Computed values

* a free-standing (-101) film of 3 cation layers cut from monoclinic (P21/c) ZrO2, bare: r²SCAN+rVV10 (remark: not checked against measurements; the film left that phase as it relaxed, and what it became depends on the search) mean QTAIM charge of the cations in cation plane 1 from the surface (top and bottom averaged) 2.60 e, mean QTAIM charge of the cations in cation plane 2 from the surface (top and bottom averaged) 2.65 e
* free-standing HfO₂ slab (parent phase: tetragonal P42/nmc, orientation: (112), cation layers: 16), indexed on a 3.6 × 3.6 × 5.2 Å cell, bare, held to its symmetry: r²SCAN+rVV10 (remark: not checked against measurements; keeps its phase only while its symmetry is held) mean QTAIM charge of the cations in cation plane 1 from the surface (top and bottom averaged) 2.59 e, mean QTAIM charge of the cations in cation plane 2 from the surface (top and bottom averaged) 2.65 e, mean QTAIM charge of the cations in cation plane 3 from the surface (top and bottom averaged) 2.67 e, mean QTAIM charge of the cations in cation plane 4 from the surface (top and bottom averaged) 2.68 e, mean QTAIM charge of the cations in cation plane 5 from the surface (top and bottom averaged) 2.68 e, mean QTAIM charge of the cations in cation plane 6 from the surface (top and bottom averaged) 2.67 e
* m-Hf₀.₅Zr₀.₅O₂ (001) slab in vacuum (P21/c, 6 cation layers), Hf and Zr in alternate planes, at +1.5% biaxial strain, bare: r²SCAN+rVV10 (remark: not checked against measurements) mean Bader charge of the cations in cation layer 1 from the higher-vacuum-level face 2.60 e, mean Bader charge of the cations in cation layer 2 from the higher-vacuum-level face 2.66 e, mean Bader charge of the cations in cation layer 3 from the higher-vacuum-level face 2.66 e, mean Bader charge of the cations in cation layer 4 from the higher-vacuum-level face 2.66 e, mean Bader charge of the cations in cation layer 5 from the higher-vacuum-level face 2.66 e, mean Bader charge of the cations in cation layer 6 from the higher-vacuum-level face 2.60 e
* substrate-free (001) film of beta-Ga₂O₃ (C2/m) made up of 8 cationic layers, indexed on a 12.2 × 3.0 × 5.8 Å cell, bare: r²SCAN+rVV10 (remark: not checked against measurements) mean QTAIM charge of the cations in cation plane 1 from the surface (top and bottom averaged) 1.89 e, mean QTAIM charge of the cations in cation plane 2 from the surface (top and bottom averaged) 1.95 e, mean QTAIM charge of the cations in cation plane 3 from the surface (top and bottom averaged) 1.95 e, mean QTAIM charge of the cations in cation plane 4 from the surface (top and bottom averaged) 1.96 e
* free-standing (110) film of 3 cation layers cut from zinc blende (F-43m) ZnO, indexed on a 4.5 × 4.5 × 4.5 Å cell, bare: r²SCAN+rVV10 (remark: not checked against measurements) mean QTAIM charge of the cations in cation plane 1 from the surface (top and bottom averaged) 1.21 e, mean QTAIM charge of the cations in cation plane 2 from the surface (top and bottom averaged) 1.25 e
* free-standing θ-Al₂O₃(2̄01) slab (C2/m) with 4 cation layers, indexed on a 11.8 × 2.9 × 5.6 Å cell, bare: r²SCAN+rVV10 (remark: not checked against measurements; the film left that phase as it relaxed, and what it became depends on the search) mean QTAIM charge of the cations in cation plane 1 from the surface (top and bottom averaged) 2.49 e, mean QTAIM charge of the cations in cation plane 2 from the surface (top and bottom averaged) 2.50 e
* freestanding anatase (I41/amd) TiO₂ (112) slab with 2 cation layers, bare: r²SCAN+rVV10 (remark: not checked against measurements; the film left that phase as it relaxed, and what it became depends on the search) mean QTAIM charge of the cations in cation plane 1 from the surface (top and bottom averaged) 2.25 e
* (100) slab in vacuum with 10 cation layers cleaved from bulk α-PbO₂-type SnO₂ (space group Pbcn), indexed on a 4.7 × 5.7 × 5.2 Å cell, bare: r²SCAN+rVV10 (remark: not checked against measurements) mean QTAIM charge of the cations in cation plane 1 from the surface (top and bottom averaged) 2.44 e, mean QTAIM charge of the cations in cation plane 2 from the surface (top and bottom averaged) 2.59 e, mean QTAIM charge of the cations in cation plane 3 from the surface (top and bottom averaged) 2.59 e, mean QTAIM charge of the cations in cation plane 4 from the surface (top and bottom averaged) 2.59 e, mean QTAIM charge of the cations in cation plane 5 from the surface (top and bottom averaged) 2.59 e